Computed values

Q: What does r2SCAN give for La3Cu3BiSb3 (lanthanum copper bismuth antimonide) in R3c (temperature: 900, carriers: holes, doping: 19)?
A: The mobility of holes at 900 K by AMSET along the second-best axis is 29 cm²/(V s), the share of polar phonons in the pure crystal's scattering of holes at 900 K is 94 %, the rate at which polar phonons scatter holes in the pure crystal at 900 K is 47.6 per ps, the mobility with 10¹⁹ holes per cm³ at 900 K by AMSET is 30 cm²/(V s), the conductivity with 10¹⁹ holes per cm³ at 900 K by AMSET is 350 S/cm and the peak power factor with holes at 900 K by AMSET along the best axis is 62.5 μW/(cm K²).